{"formula": "trigonal TaNbCN", "sg": "P3m1", "case": "-2.4% uniaxial strain along [0001]", "xc": "PET-OMat-S (machine-learned potential)", "strain energy [meV atom⁻¹]": 14.22, "σ_uniaxial (tensile > 0) [GPa]": -17.29}
{"formula": "tetragonal YSc4GaN6", "sg": "P4mm", "case": "-2% uniaxial strain along [001]", "xc": "GGA-PBEsol", "strain energy [meV atom⁻¹]": 3.354, "σ_uniaxial (tensile > 0) [GPa]": -4.615}
{"formula": "rhombohedral ordered Ga0.8Al0.2P0.4As0.6", "sg": "R3m", "case": "+1% biaxial strain in the (0001) plane", "xc": "PET-OMAD-S (machine-learned potential)", "strain energy [meV atom⁻¹]": 2.101, "average of the two in-plane principal stresses (tension taken as positive) [GPa]": 1.528}
{"formula": "rhombohedral ordered ScIn0.5Ga0.5O3", "sg": "R3", "case": "+3% uniaxial strain along [1-100], other dimensions held", "xc": "GGA-PBEsol", "strain energy [meV atom⁻¹]": 9.428, "σ_uniaxial (tensile > 0) [GPa]": 8.638}
{"formula": "orthorhombic Ba2InSbSe5", "sg": "Cmc21", "case": "+3% biaxial strain in the (001) plane", "xc": "CHGNet 0.3.0 (machine-learned potential)", "strain energy [meV atom⁻¹]": 3.020, "average of the two in-plane principal stresses (tension taken as positive) [GPa]": 0.513}
{"formula": "cubic SrTiO3", "sg": "Pm-3m", "case": "+1.2% uniaxial strain along [111]", "xc": "PBE+U", "strain energy [meV atom⁻¹]": 1.396, "σ_uniaxial (tensile > 0) [GPa]": 3.104}
{"formula": "monoclinic ordered Hf0.5Ti0.5Si", "sg": "P21/m", "case": "-0.8% biaxial strain in the (001) plane", "xc": "CHGNet 0.3.0 (machine-learned potential)", "strain energy [meV atom⁻¹]": 0.877, "average of the two in-plane principal stresses (tension taken as positive) [GPa]": -1.141}
{"formula": "tetragonal Mn2As", "sg": "P4/nmm", "case": "+1.2% uniaxial strain along [110]", "xc": "MACE-MPA-0 (machine-learned potential)", "strain energy [meV atom⁻¹]": 1.034, "σ_uniaxial (tensile > 0) [GPa]": 1.973}
{"formula": "bct Sn", "sg": "I4/mmm", "case": "-2.4% biaxial strain in the (110) plane", "xc": "GFN1-xTB (tight binding)", "remark": "doubtful: it relaxed to a cell whose proportions differ from the given one's by over 8%", "strain energy [meV atom⁻¹]": 14.57, "average of the two in-plane principal stresses (tension taken as positive) [GPa]": -4.166}
{"formula": "orthorhombic PdNi3", "sg": "Cmmm", "case": "-1.2% biaxial strain in the (100) plane", "xc": "MEAM (force field)", "strain energy [meV atom⁻¹]": 3.749, "average of the two in-plane principal stresses (tension taken as positive) [GPa]": -4.162}
{"formula": "monoclinic Ti3MoSi2C6", "sg": "C2", "case": "+1% biaxial strain in the (001) plane", "xc": "SevenNet-0 (machine-learned potential)", "strain energy [meV atom⁻¹]": 1.242, "average of the two in-plane principal stresses (tension taken as positive) [GPa]": 1.649}
{"formula": "L10 AuAg", "sg": "P4/mmm", "case": "-1.5% uniaxial strain along [100]", "xc": "MACE-MPA-0 (machine-learned potential)", "strain energy [meV atom⁻¹]": 1.068, "σ_uniaxial (tensile > 0) [GPa]": -1.333}
{"formula": "rhombohedral TiCrCSi", "sg": "R3m", "case": "-4.5% uniaxial strain along [0001]", "xc": "MACE-MPA-0 (machine-learned potential)", "strain energy [meV atom⁻¹]": 18.14, "σ_uniaxial (tensile > 0) [GPa]": -9.977}
{"formula": "Rb5Cl3Br2", "sg": "Immm", "case": "+1% biaxial strain in the (001) plane, other dimensions held", "xc": "MACE-MPA-0 (machine-learned potential)", "strain energy [meV atom⁻¹]": 0.665, "average of the two in-plane principal stresses (tension taken as positive) [GPa]": 0.268}
{"formula": "orthorhombic BeZnSeTe", "sg": "Pmm2", "case": "+1.2% biaxial strain in the (100) plane", "xc": "PET-MAD-S 1.6+D3(BJ) (machine-learned potential)", "strain energy [meV atom⁻¹]": 1.209, "average of the two in-plane principal stresses (tension taken as positive) [GPa]": 0.699}
{"formula": "rhombohedral TaW6Mo", "sg": "R-3m", "case": "+2.25% shear strain between [0001] and [1-100]", "xc": "PET-OMat-S (machine-learned potential)", "strain energy [meV atom⁻¹]": 3.398, "stress in shear [GPa]": 2.974}
{"formula": "rocksalt TiC", "sg": "Fm-3m", "case": "+1.5% biaxial strain in the (001) plane, other dimensions held", "xc": "MEAM (force field)", "strain energy [meV atom⁻¹]": 9.012, "average of the two in-plane principal stresses (tension taken as positive) [GPa]": 8.607}
{"formula": "monoclinic ordered Mg0.375Zn0.625O", "sg": "Pm", "case": "-1% uniaxial strain along [001]", "xc": "rigid-ion Morse (force field)", "strain energy [meV atom⁻¹]": 0.379, "σ_uniaxial (tensile > 0) [GPa]": -1.017}
{"formula": "Rh2Sn", "sg": "Pnma", "case": "+2% uniaxial strain along [010]", "xc": "PET-OMat-S (machine-learned potential)", "strain energy [meV atom⁻¹]": 2.817, "σ_uniaxial (tensile > 0) [GPa]": 2.820}
{"formula": "monoclinic ordered Sn0.25Si0.75O2", "sg": "C2/m", "case": "+2% uniaxial strain along [010], other dimensions held", "xc": "GGA-PBE", "strain energy [meV atom⁻¹]": 6.111, "σ_uniaxial (tensile > 0) [GPa]": 10.82}
{"formula": "orthorhombic LaScO3", "sg": "Pnma", "case": "+1.5% uniaxial strain along [100]", "xc": "r²SCAN", "strain energy [meV atom⁻¹]": 1.785, "σ_uniaxial (tensile > 0) [GPa]": 2.861}
{"formula": "Ag5CuIn2", "sg": "Pmm2", "case": "+1.8% shear strain between [100] and [001]", "xc": "SevenNet-0 (machine-learned potential)", "strain energy [meV atom⁻¹]": 0.180, "stress in shear [GPa]": 0.178}
{"formula": "tetragonal ordered PbS0.2Se0.8", "sg": "I4/mmm", "case": "-1.5% biaxial strain in the (110) plane", "xc": "GGA-PBE", "strain energy [meV atom⁻¹]": 5.732, "average of the two in-plane principal stresses (tension taken as positive) [GPa]": -2.141}
{"formula": "tetragonal Sr2TiNbO6", "sg": "P4/mmm", "case": "-3% biaxial strain in the (001) plane", "xc": "RPBE", "strain energy [meV atom⁻¹]": 28.92, "average of the two in-plane principal stresses (tension taken as positive) [GPa]": -12.64}
{"formula": "GeSb2Se2Te2", "case": "ultrathin sheet, +1.5% biaxial strain in its plane", "xc": "PET-OMAD-S (machine-learned potential)", "strain energy [meV atom⁻¹]": 2.078, "mean in-plane stress (σxx + σyy)/2 (negative in compression) [N/m]": 1.082}
{"formula": "monoclinic TiSiO4", "sg": "C2", "case": "+4.5% uniaxial strain along [001]", "xc": "MACE-MPA-0 (machine-learned potential)", "strain energy [meV atom⁻¹]": 8.887, "σ_uniaxial (tensile > 0) [GPa]": 3.627}
{"formula": "hexagonal HfRhGe", "sg": "P-62m", "case": "+1% biaxial strain in the (0001) plane", "xc": "GGA-PBEsol", "remark": "doubtful", "strain energy [meV atom⁻¹]": 1.838}
{"formula": "orthorhombic GaAl2B2As5", "sg": "Imm2", "case": "-2% uniaxial strain along [100]", "xc": "GGA-PBEsol", "strain energy [meV atom⁻¹]": 3.660, "σ_uniaxial (tensile > 0) [GPa]": -3.173}
{"formula": "B3 ZnO", "case": "+3% biaxial strain in the (111) plane, other dimensions held", "xc": "rigid-ion Morse (force field)", "strain energy [meV atom⁻¹]": 21.05, "average of the two in-plane principal stresses (tension taken as positive) [GPa]": 8.974}
{"formula": "tetragonal Mg7La", "sg": "P4/mmm", "case": "-1% biaxial strain in the (001) plane", "xc": "SevenNet-l3i5 (machine-learned potential)", "strain energy [meV atom⁻¹]": 0.253, "average of the two in-plane principal stresses (tension taken as positive) [GPa]": -0.162}
{"formula": "rhombohedral Cd2TiGeO6", "sg": "R3", "case": "+2% biaxial strain in the (0001) plane", "xc": "GGA-PBE", "strain energy [meV atom⁻¹]": 9.345, "average of the two in-plane principal stresses (tension taken as positive) [GPa]": 6.278}
{"formula": "trigonal ordered Mg2Ge0.5Si0.5O4", "sg": "P3m1", "case": "+1.5% biaxial strain in the (10-10) plane", "xc": "SevenNet-l3i5 (machine-learned potential)", "strain energy [meV atom⁻¹]": 3.651, "average of the two in-plane principal stresses (tension taken as positive) [GPa]": 3.461}